First-principles data

Compound & Space group & System & Method & Remark & Result \\
\hline
HfPd & Pmma, #51 & on the lattice of TiPd & HSE12s & - & DOS near E$_{F}$ (about ±0.4 eV) 0.559 states/eV per atom \\
CrAuTe$_{4}$ & P2/m, #10 & - & HSE06 & - & DOS near E$_{F}$ (about ±0.4 eV) 0.199 states/eV per atom; largest on-site spin moment 3.258 μ_B \\
MnFeNi$_{6}$ & P4/mmm, #123 & at 4 GPa & PBEsol & - & DOS near E$_{F}$ (about ±0.4 eV) 0.923 states/eV per atom; DOS spin polarization near E$_{F}$ -13.94 %; largest on-site spin moment 3.127 μ_B \\
Zr$_{4}$Te$_{5}$S$_{3}$ & Cm, #8 & - & TM & doubtful: the average over energy may be far from the value at the Fermi level itself, and can even change the other way & DOS near E$_{F}$ (about ±0.4 eV) 0.221 states/eV per atom \\
Ba$_{4}$IrS$_{6}$ & R$\bar{3}$c, #167 & - & r²SCAN & - & DOS near E$_{F}$ (about ±0.4 eV) 0.592 states/eV per atom \\
MgHf$_{4}$TiNi$_{6}$ & Imm2, #44 & - & r²SCAN & - & DOS near E$_{F}$ (about ±0.4 eV) 0.703 states/eV per atom \\
V$_{3}$Pt$_{5}$ & Cmmm, #65 & - & r²SCAN & - & DOS near E$_{F}$ (about ±0.4 eV) 1.006 states/eV per atom \\
Zr$_{2}$TiV$_{6}$Mn$_{3}$ & Immm, #71 & +0.5% uniaxial strain along [001] & r²SCAN+rVV10 & - & DOS near E$_{F}$ (about ±0.4 eV) 0.999 states/eV per atom \\
Ta$_{5}$NbMo$_{6}$ & Immm, #71 & -4.5% biaxial strain in the (100) plane & PBEsol & - & DOS near E$_{F}$ (about ±0.4 eV) 0.640 states/eV per atom; E(ε) − E(0) 87.05 meV/atom; mean in-plane stress σ$_{∥}$ (positive = tensile) -20.63 GPa \\
VPtAl & P6$_{3}$/mmc, #194 & spins alternating (0001) planes & optPBE-vdW & - & DOS near E$_{F}$ (about ±0.4 eV) 0.866 states/eV per atom; energy relative to the ferromagnetically initialized configuration -92.66 meV per V atom \\
PtSiGe & I$\bar{4}$, #82 & - & TM & - & DOS near E$_{F}$ (about ±0.4 eV) 0.340 states/eV per atom \\
Re3Pt12Cu & P4/mmm & +4.5% shear strain between [001] and [100] & r²SCAN-L & - & DOS near E$_{F}$ (about ±0.4 eV) 1.160 states/eV per atom \\
ZrTaMo$_{2}$S$_{8}$ & Pmm2, #25 & +1% biaxial strain in the (010) plane & HSE06 & - & DOS near E$_{F}$ (about ±0.4 eV) 0.262 states/eV per atom \\
Sn$_{4}$S$_{5}$Se$_{2}$Te & P3m1, #156 & -2.25% uniaxial strain along [11-20] & LDA & - & DOS near E$_{F}$ (about ±0.4 eV) 0.162 states/eV per atom \\
Y$_{2}$Ni$_{6}$AlTl$_{3}$ & C2/m, #12 & - & PBEsol & - & DOS near E$_{F}$ (about ±0.4 eV) 0.856 states/eV per atom \\
Sr3Ca3Pb10 & C2 & on the lattice of Sr3Ca3Sn10 & PBEsol & - & DOS near E$_{F}$ (about ±0.4 eV) 0.452 states/eV per atom \\
ZrMn2Pd9 & P4/mmm & +2.4% uniaxial strain along [100], other dimensions held & OFR2 & - & DOS near E$_{F}$ (about ±0.4 eV) 0.717 states/eV per atom; DOS spin polarization near E$_{F}$ 3.23 %; largest on-site spin moment 3.984 μ_B \\
low-temperature orthorhombic lanthanum cuprate & - & +2.25% shear strain between [001] and [100] & mBEEF & - & DOS near E$_{F}$ (about ±0.4 eV) 0.143 states/eV per atom \\
ZrNb2Si2C5 & P3m1 & P3m1 order with 10% unlike pairs & BEEF-vdW & - & DOS near E$_{F}$ (about ±0.4 eV) 0.319 states/eV per atom \\
Pd$_{4}$Mg$_{3}$Al & P4/mmm, #123 & P4/mmm order with 50% unlike pairs & r²SCAN & - & DOS near E$_{F}$ (about ±0.4 eV) 0.352 states/eV per atom; energy relative to the Im$\bar{3}$m ordering -3.069 meV/atom \\
L10 PtMn & - & - & AM05 & doubtful: the run may have ended in a false, metastable or unconverged electronic or spin state & DOS near E$_{F}$ (about ±0.4 eV) 0.636 states/eV per atom \\
Ti$_{4}$CoAu$_{8}$Al$_{3}$ & P4/mmm, #123 & at 8 GPa & PBEsol+SOC & - & DOS near E$_{F}$ (about ±0.4 eV) 0.828 states/eV per atom; largest on-site spin moment 1.515 μ_B; magnitude of the largest atomic orbital magnetic moment 0.092 μ_B \\
Nb$_{2}$WReS$_{8}$ & Pmm2, #25 & Pmm2 order with 57% unlike pairs & SG4 & - & DOS near E$_{F}$ (about ±0.4 eV) 0.277 states/eV per atom \\
Hf$_{5}$VC$_{6}$ & C2/m, #12 & - & PBEsol & - & DOS near E$_{F}$ (about ±0.4 eV) 0.273 states/eV per atom \\